DFT results

C [Fd-3m], Al on C's site next to interstitial C, charge 0, spin 1/2, about C1 symmetry, nucleus: Al with 5 C at 1.79 to 2.24 Å, part of the defect, 4.11 Å from the atom with the most spin | HSE06 (remark: the isotropic part lacks core polarization) | principal ²⁷Al hyperfine value (smallest in size): 0.21 MHz | principal ²⁷Al hyperfine value (middle in size): 0.28 MHz | principal ²⁷Al hyperfine value (largest in size): 3.87 MHz
wurtzite AlN [P63mc], Mn on Al's site, charge -1, spin 5/2, about C3v symmetry, nucleus: Al with 4 N at 1.84 to 1.91 Å, 3.12 Å from the atom with the most spin, mean of 6 alike | HSE06 (remark: the isotropic part lacks core polarization) | principal ²⁷Al hyperfine value (smallest in size): 1.98 MHz | principal ²⁷Al hyperfine value (middle in size): 2.27 MHz | principal ²⁷Al hyperfine value (largest in size): 3.91 MHz
corundum (Al2O3), point defect Mo_{i}, charge +1, spin 1/2, about Ci symmetry, nucleus: Al with 6 O at 1.80 to 2.17 Å and 1 Mo at 2.26 Å, 2.26 Å from the atom with the most spin, mean of 2 alike | HSE06 (remark: the isotropic part lacks core polarization) | principal ²⁷Al hyperfine value (smallest in size): -23.1 MHz | principal ²⁷Al hyperfine value (middle in size): -25.0 MHz | principal ²⁷Al hyperfine value (largest in size): -25.4 MHz
wurtzite GaN [No. 186], Al_{Ga}–Mg_{Ga} pair, charge 0, spin 1/2, about C1 symmetry, nucleus: Al with 4 N at 1.85 to 1.91 Å, part of the defect, 3.8 Å from the atom with the most spin | HSE06 (remark: may not be the lowest state of this charge; not fully relaxed; the cell is far too small for this state; the isotropic part lacks core polarization) | principal ²⁷Al hyperfine value (smallest in size): -4.09 MHz | principal ²⁷Al hyperfine value (middle in size): -4.26 MHz | principal ²⁷Al hyperfine value (largest in size): -4.28 MHz